DFT results

Task: estimate the r2SCAN+rVV10 result for Zn2Cd2Te3Se in C2.
Answer: maximum directional lattice thermal conductivity at room temperature from the Boltzmann transport equation with r2SCAN 4.76 W/m-K

Task: estimate the linear response in r2SCAN result for Ta4N5 in I4/m.
Answer: electron-phonon coupling parameter λ_el-ph 1.46

Q: What does r2SCAN give for Sn6Mn6Sm in P6/mmm?
A: The shear modulus is 47 GPa and the Young's modulus of elasticity is 114 GPa.

Task: estimate the r2SCANh result for cadmium tin phosphide chalcopyrite.
Answer: high-frequency dielectric constant ε_∞ 9.76, frequency of the softest optical mode at the Brillouin-zone center 61 1/cm and highest optical phonon frequency for q → 0 including the nonanalytic term 364 1/cm
As measured, it has an electronic permittivity of 10 (chalcopyrite).

Q: What does r2SCAN give for MnEuSbF in P4/nmm (remark: the magnetic order is undecided)?
A: The total magnetic moment per atom is 0.00 μB per atom.

Task: estimate the r2SCAN+U, quasi-harmonic to first order result for wolframite-type manganese molybdate in P2/c.
Answer: r2SCAN+U mean linear CTE at room temperature 9.1 10⁻⁶/K, mean linear thermal expansion coefficient from 300 to 1000 K calculated with r2SCAN+U 10.2 10⁻⁶/K, mode-averaged Gruneisen parameter ⟨γ⟩ at room temperature calculated with r²SCAN+U 1.25 and product of volumetric thermal expansion coefficient and isothermal bulk modulus at room temperature (r2SCAN+U) 3.38 MPa/K

Q: What does r2SCAN give for the (100) In2Ti6O surface in C2/m?
A: The surface energy is 1.68 J/m^2.

Task: estimate the G0W0 from PBEsol result for 1T-lithium titanium disulfide (start: PBEsol).
Answer: G0W0 quasiparticle weight at the Fermi level (PBEsol starting point) 0.588, G0W0/PBEsol relative band narrowing at E_F 3 % and G0W0 occupied bandwidth (PBEsol starting point) 6.90 eV